Ti$_{3}$GeO$_{7}$ (P2$_{1}$/m) by HSE06 -> calculated electronic band gap 3.01 eV